Simulation summary

At the r²SCAN+rVV10 level, Tl2Ag2TiSe4 (C222) shows an electron effective mass along b of 1.2 m0, a m_e*[100] of 1.5 m0 and an electron effective mass along [001] of 4.1 m0.
According to r2SCAN, Hf2CuGa (Amm2) has a plasma energy ħω_p of 4.40 eV, a √⟨v_F²⟩ of 4.15 ×10⁵ m/s, a ρλ of 11.2 ×10⁻¹⁶ Ω m², a minimum plasma frequency of 3.49 eV, a maximum plasma frequency of 5.29 eV and a resistivity–mean free path product along the best axis of 8.49 ×10⁻¹⁶ Ω m².
According to r2SCAN, Nb2Co3Ga (P63/mmc) has a saturation magnetisation μ_0M_s of 0.91 T and a spin polarization at the Fermi level of -10 %.
At the r2SCAN level, Zr3Ni6As5 (Pmmn) shows a Bader volume averaged over Zr sites of 14.0 Å^3, a Bader volume averaged over Ni sites of 12.1 Å^3 and a Bader volume averaged over As sites of 17.7 Å^3.
At the r²SCAN+rVV10 level, La3YBi5 (P63/mcm) shows a number of electrons in occupied 6p states per Bi atom of 3.5 and a centroid of the occupied Bi 6p PDOS (E_F = 0) of -2.04 eV.
At the r2SCAN level, V2CrSi (Ama2) shows a cell volume per atom of 12.2 A^3/atom.
At the r2SCAN level, V5Mn3 (P4/mmm) shows a 11 component of the elastic stiffness tensor in Voigt notation of 222 GPa, a 12 component of the elastic stiffness tensor in Voigt notation of -5.0 GPa, a 13 component of the elastic stiffness tensor in Voigt notation of -2.7 GPa, a 33 component of the elastic stiffness tensor in Voigt notation of 261 GPa, a 44 component of the elastic stiffness tensor in Voigt notation of 68.4 GPa and a 66 component of the elastic stiffness tensor in Voigt notation of 74.2 GPa.
At the r²SCAN+rVV10 level, SmAuBi2 (P4/nmm) (remark: metallic, and in good metals electrons carry most of the heat) shows a B/G ratio of 3.07, a longitudinal speed of sound of 2.93 km s⁻¹, a transverse acoustic velocity of 1.39 km s⁻¹, an average elastic wave velocity v_m of 1.57 km s⁻¹, a Debye temperature of 157 K and a κ_ph,min of 0.36 W m⁻¹ K⁻¹.
According to r²SCAN+rVV10, ordered GaSb0.5P0.5 (P-4m2) has an incompressibility of 69 GPa.
According to r2SCAN, the 121Sb nuclear gamma resonance (NGR) spectrum of Pd8Sn2Sb (Immm) has an isomer shift (IS) at the Sb site relative to InSb of 1.56 mm/s, a Sb quadrupole coupling constant of -2.17 mm/s, a principal EFG component V_zz at the Sb site of 4.95 ×10²¹ V/m² and an EFG asymmetry parameter η at the Sb site of 0.77.
At the r2SCAN level, CaCePt2As2 (P-3m1) shows a N_3d(E_F) of Ca in states/(eV·Ca atom) of 0.12, a N_5d(E_F) of Ce in states/(eV·Ce atom) of 0.20, a N_4f(E_F) of Ce in states/(eV·Ce atom) of 3.13, a N_5d(E_F) of Pt in states/(eV·Pt atom) of 0.17, a N_4s(E_F) of As in states/(eV·As atom) of 0.014 and a N_4p(E_F) of As in states/(eV·As atom) of 0.25.
According to r2SCAN, Hf4Ru5Al (P4/mmm) has an interband imaginary permittivity ε″ at 0.5 eV of 21, an interband imaginary permittivity ε″ at 0.75 eV of 13, an interband imaginary permittivity ε″ at 1 eV of 11, an interband imaginary permittivity ε″ at 1.25 eV of 18, an interband imaginary permittivity ε″ at 1.5 eV of 22 and an interband imaginary permittivity ε″ at 2 eV of 20.
At the r2SCAN level, Sc2AlSn2 (Immm) shows an interband imaginary permittivity ε″ at 3 eV of 15 and an interband imaginary permittivity ε″ at 5 eV of 11.
At the r2SCAN level, MgHf2Ti (P4/mmm) shows a Bader partial charge averaged over Mg sites of 1.25 e, a Bader partial charge averaged over Hf sites of -0.94 e and a Bader partial charge averaged over Ti sites of 0.63 e.
At the r2SCAN level, BaMg5Sn2 (Immm) shows a reflectivity (450 nm) of 63 %, a reflectivity (550 nm) of 58 %, a reflectivity (633 nm) of 57 % and a reflectivity (650 nm) of 57 %.
At the r2SCAN level, CoInTiS3 (P21/m) shows a net magnetic moment μ of 0.00 μB/atom.
According to r2SCAN, LaPt2Sn (P63/mmc) has a number of electrons in occupied 5d states per La atom of 2.1, a centroid of the occupied La 5d PDOS (E_F = 0) of -2.92 eV, a number of electrons in occupied 4f states per La atom of 0.2, a centroid of the occupied La 4f PDOS (E_F = 0) of -2.29 eV, a number of electrons in occupied 5d states per Pt atom of 9.0 and a centroid of the occupied Pt 5d PDOS (E_F = 0) of -3.30 eV.
At the r²SCAN+U level, Cs3In2PuBr9 (C2/m) shows a Bader volume averaged over Cs sites of 43.8 Å^3, a Bader volume averaged over In sites of 24.4 Å^3, a Bader volume averaged over Pu sites of 21.4 Å^3 and a Bader volume averaged over Br sites of 43.3 Å^3.
According to r2SCAN, TiMoC2 (R3m) has a shear elastic modulus of 219 GPa, an E-modulus of 532 GPa, a Poisson coefficient of 0.21, a calculated density of 6.79 g/cm3, a bulk modulus (K) of 309 GPa and an A^U of 0.03.
At the r2SCAN level, Na5RhO4 (C2/m) shows a splitting between the top valence band and the next same-spin band of 0.59 eV.
At the r2SCAN level, ordered Hf0.5Ti0.5Ta0.5Nb0.5 (P4mm) shows a minimum titanium–niobium bond distance d_min of 2.81 Å, a minimum tantalum–niobium bond distance d_min of 2.82 Å and a minimum hafnium–tantalum bond distance d_min of 3.00 Å.
According to r2SCAN, Ti2Ni2Ag (P4/mbm) has a density of states at the Fermi level of 0.83 per eV per atom.
According to HSE06, C4H6N4O3S2 (P-1) has a calculated bandgap of 4.40 eV.
According to r2SCAN, BaSn2Ge2 (I4/mmm) (remark: elastically unstable) has a calculated density of 6.04 g/cm3.
At the r2SCAN level, ScCuZn11 (C2/m) shows a free-carrier plasma energy without interband screening of 5.71 eV, a minimum unscreened plasma energy over polarizations of 5.11 eV, an energy of the lowest plasmon mode of 12.52 eV, a localised surface plasmon Q factor (−ε_1/ε_2) for 633 nm light of 0.07, a fraction of incident sunlight absorbed by an opaque specimen of 32 % and a daylight transmission at 10 nm thickness of 16 %.
According to r2SCAN, BaPtIn6 (P4/mmm) has a shortest In–In bond length of 2.80 Å, a minimum platinum–indium bond distance d_min of 2.82 Å and a minimum barium–indium bond distance d_min of 3.67 Å.
At the r²SCAN+U level, Ra2LaMoO6 (C2/m) shows a Bader partial charge averaged over Ra sites of 1.62 e, a Bader partial charge averaged over La sites of 2.07 e, a Bader partial charge averaged over Mo sites of 2.66 e and a Bader partial charge averaged over O sites of -1.33 e.
At the r²SCAN+rVV10 level, CuMoTeO6 (P-421m) shows a band-gap shift per unit pressure of -6.5 meV/GPa, a calculated volumetric deformation potential of the energy gap of 0.42 eV, a calculated hydrostatic deformation potential of the lowest direct gap (dE/d ln V) of 0.28 eV, a volume scaling exponent of the magnetic moment of 0.03 and a bulk modulus (K) of 65.0 GPa.
According to r2SCAN, Sr3Ag2Ge4 (C2/m) has a principal EFG component V_zz at the Ag site of 12.0 ×10²¹ V/m² and an EFG asymmetry parameter η at the Ag site of 0.24.
At the r²SCAN+U shifted to the HSE06 gap level, Na3NiCo3O8 (R-3m) shows an ordinary index n_o at 589 nm (E ⊥ c) of 2.62 and an index of refraction along c at a wavelength of 589 nm of 2.17.
At the r2SCAN level, YRu2BC (Cmcm) shows a reflectivity (450 nm) of 51 %, a reflectivity (550 nm) of 53 %, a reflectivity (633 nm) of 54 % and a reflectivity (650 nm) of 55 %.
At the r2SCAN level, TaRh (P4/mmm) shows a reflectivity (450 nm) of 57 %, a reflectivity (550 nm) of 58 %, a reflectivity (633 nm) of 53 % and a reflectivity (650 nm) of 51 %.